Computed values

Hf5Sc5Si6 (Amm2, No. 38) was studied in r2SCAN+rVV10, where its magnetic moment per atom equals 0.00 μB per atom. Within r2SCAN, Mo2RuB2 (P4/mnc) is found to have a magnetic moment per atom of 0.00 μB per atom. KScS2 (R-3m) was studied in r2SCAN+rVV10, where its magnetic moment per atom equals 0.00 μB per atom. Within r2SCAN, C5OTaTi5 (C2/m, No. 12) is found to have a magnetic moment per atom of 0.00 μB per atom. Within r2SCAN, Al12O24ReSe2Sr7 (R3m, No. 160) (remark: the magnetic order is undecided) is found to have a magnetic moment per atom of 0.11 μB per atom. In3N2Zr7 (Cmmm, No. 65) was studied in r2SCAN, where its magnetic moment per atom equals 0.00 μB per atom. Within r2SCAN, Co5GeMn6 (Imm2, No. 44) is found to have a magnetic moment per atom of 1.58 μB per atom. In20La12O47Te (P1, No. 1) was studied in HSE06, where its magnetic moment per atom equals 0.00 μB per atom.